{"formula": "single Zn atom adsorbed at the B step edge (triangular microfacet) of Ag(111)", "xc": "RPBE", "remark": "the same calculation in r2SCAN+rVV10 missed its lab check on metal adatoms", "step-foot adsorption energy, E_ads = E(slab+atom) − E(slab) − E(atom) [eV]": -0.771}
{"formula": "single Hf atom adsorbed at the B step edge (triangular microfacet) of Pt(111)", "xc": "PBEsol", "remark": "the same calculation in r2SCAN+rVV10 missed its lab check on metal adatoms; the adatom is metastable, as it's lower once it enters or rearranges the surface", "step-foot adsorption energy, E_ads = E(slab+atom) − E(slab) − E(atom) [eV]": -9.815}
{"formula": "single Zn atom adsorbed at the B step edge (triangular microfacet) of Hf(0001)", "xc": "RPBE", "remark": "the same calculation in r2SCAN+rVV10 missed its lab check on metal adatoms; the program warned about an electronic state", "step-foot adsorption energy, E_ads = E(slab+atom) − E(slab) − E(atom) [eV]": -1.548}